Computed values

1. ordered CrAl0.5In0.5Se3 (space group Cm), FM: rev-vdW-DF2 net magnetization 0.60 μB/atom
2. MoNb2O6 (space group P3): PBEsol E_form -2.38 eV/atom
3. SnIn2SrO6 (space group R-3), +1% equibiaxial strain in (0001): r2SCAN (remark: doubtful) hole effective mass (harmonic mean over directions) 2.573 m_e
4. AlCuMg2Te4 (space group I-42m): PBEsol lowest zone-center optical phonon frequency (negative if imaginary) 50.18 cm⁻¹
5. MgCd7SeTe7 (space group Pmm2): PBEsol conduction-band effective mass 0.07 m_e
6. CAl4I6O (space group R3m): SevenNet-0+D3(BJ) (machine-learned potential) lowest zone-center optical phonon frequency (negative if imaginary) -98.76 cm⁻¹
7. ordered Sr0.5Ca0.5SnO3 (space group P4/mmm): AM05 E_form -2.19 eV/atom
8. Sc3CP (space group Cmcm): r2SCAN-L density of states within about 0.2 eV of the Fermi energy 0.805 states/eV per atom